h-BN, yttrium atom occupying a boron lattice site by DD-RSH-CAM (remark: a charge may not be stable) => highest stable charge state 2 e
zincblende AlAs in F-43m, cobalt atom occupying an aluminum lattice site by HSE06 (remark: this method missed its lab check) => highest stable charge state 0.00 e, lowest stable charge state -1 e
rutile TiO2 in P42/mnm, gallium atom occupying a titanium lattice site by HSE06 (remark: a further charge may be stable; not checked against measurements) => highest stable charge state 1 e, lowest stable charge state -1 e
ZnInGaO4 in R3m, antimony atom occupying a zinc lattice site by HSE06 (remark: a further charge may be stable) => highest stable charge state 3 e, lowest stable charge state 0.00 e
beta-Ga2O3 in C2/m, Au on Ga's site, on the 4i site with 6 O neighbours at a mean 2.00 Å by r2SCAN with HSE06 band edges => highest stable charge state 2 e, lowest stable charge state -2 e
ferroelectric LiTaO3 in R3c, La on Li's site by DD-RSH-CAM (remark: a further charge may be stable) => highest stable charge state 2 e, lowest stable charge state 0.00 e
greenockite (CdS), interstitial ruthenium by r2SCAN+rVV10 with HSE06 band edges (remark: a lower state may be missing; a charge may not be stable) => highest stable charge state 3 e
wurtzite CdSe in P63mc, nitrogen atom occupying a selenium lattice site by r2SCAN+rVV10 with HSE06 band edges (remark: a further charge may be stable; this method missed its lab check) => highest stable charge state 0.00 e, lowest stable charge state -1 e
alpha-TeO2, interstitial copper by r2SCAN with HSE06 band edges (remark: a lower state may be missing; a charge may not be stable; the carriers may be the host's own) => highest stable charge state 3 e
Cu2O in Pn-3m, interstitial Ru by r2SCAN with HSE06 band edges (remark: a lower state may be missing; the guest may have taken a host atom's site; a further charge may be stable) => highest stable charge state 1 e
cubic SrTiO3 in Pm-3m, interstitial silicon by DD-RSH-CAM (remark: a further charge may be stable; a lower state may be missing; this method missed its lab check) => highest stable charge state 4 e, lowest stable charge state 0.00 e
wurtzite ZnO in P63mc, Ti on Zn's site by r2SCAN with HSE06 band edges (remark: a further charge may be stable; this method missed its lab check) => highest stable charge state 2 e, lowest stable charge state 0.00 e
CaF2 in Fm-3m, hafnium atom occupying a calcium lattice site by HSE06 (remark: a further charge may be stable) => highest stable charge state 2 e, lowest stable charge state -2 e
C in Fd-3m, W on C's site by DD-RSH-CAM => highest stable charge state 2 e, lowest stable charge state -1 e
antimonselite (Sb2Se3), arsenic atom occupying an antimony lattice site, 4c Wyckoff site, 5 Se neighbors, mean distance 2.84 Å by r2SCAN+rVV10 with HSE06 band edges (remark: a charge may not be stable; a further charge may be stable) => highest stable charge state 2 e, lowest stable charge state -2 e
zincblende GaAs, titanium atom occupying a gallium lattice site by DD-RSH-CAM (remark: this method missed its lab check) => highest stable charge state 1 e, lowest stable charge state -1 e
2H-MoSe2, interstitial zinc by DD-RSH-CAM (remark: a further charge may be stable; a lower state may be missing; this method missed its lab check) => highest stable charge state 2 e, lowest stable charge state 0.00 e
HfZrO4 in P-1, interstitial titanium, atomically ordered alloy by DD-RSH-CAM (remark: a lower state may be missing; a further charge may be stable; this method missed its lab check) => highest stable charge state 4 e, lowest stable charge state 0.00 e
Si2CN4 in Aea2, boron atom occupying a nitrogen lattice site, site 8b, first coordination shell 1 × C, average site–C distance 1.21 Å by HSE06 => highest stable charge state 2 e
4H-SiC, yttrium atom occupying a carbon lattice site, at the 2a Wyckoff position with 4 Si nearest neighbours, average distance 1.89 Å by r2SCAN with HSE06 band edges (remark: a further charge may be stable; a charge may not be stable; this method missed its lab check) => highest stable charge state 5 e
cubic Y2O3, nitrogen atom occupying an oxygen lattice site by r2SCAN with HSE06 band edges (remark: a further charge may be stable; this method missed its lab check) => highest stable charge state 3 e, lowest stable charge state -1 e
Al7BN8 in Cm, ruthenium atom occupying a boron lattice site, atomically ordered alloy by DD-RSH-CAM (remark: a charge may not be stable) => highest stable charge state 3 e
γ-InSe in R3m, interstitial fluorine by DD-RSH-CAM (remark: a lower state may be missing; this method missed its lab check) => highest stable charge state 0.00 e, lowest stable charge state -1 e
rhombohedral AlF3, magnesium atom occupying an aluminum lattice site by r2SCAN with HSE06 band edges (remark: a further charge may be stable; this method missed its lab check) => highest stable charge state 0.00 e, lowest stable charge state -1 e
beta-Si3N4 in P63/m, Ti on Si's site by HSE06 (remark: a further charge may be stable; this method missed its lab check) => highest stable charge state 0.00 e
sphalerite ZnSe, interstitial silicon by HSE06 (remark: a lower state may be missing; the guest may have taken a host atom's site; this method missed its lab check) => highest stable charge state 4 e
Ni adsorbed on free-standing monolayer 1T-PtSe2 by HSE06 => most positive stable charge state 1 e, most negative stable charge state -1 e
rutile SnO2 in P42/mnm, gold atom occupying a tin lattice site by r2SCAN with HSE06 band edges (remark: a further charge may be stable) => highest stable charge state 1 e, lowest stable charge state 0.00 e
cubic Dy2O3, interstitial tantalum by HSE06 (remark: a lower state may be missing; this method missed its lab check) => highest stable charge state 5 e, lowest stable charge state -1 e
cubic Sc2O3, phosphorus atom occupying an oxygen lattice site by HSE06 (remark: a further charge may be stable; not checked against measurements) => highest stable charge state 5 e, lowest stable charge state -1 e
alpha-Al2O3 in R-3c, Br on O's site by r2SCAN with HSE06 band edges (remark: a further charge may be stable; the carriers may be the host's own; a charge may not be stable; this method missed its lab check) => highest stable charge state 3 e
zincblende GeSi, interstitial tantalum by DD-RSH-CAM (remark: a lower state may be missing; a charge may not be stable; this method missed its lab check) => highest stable charge state 2 e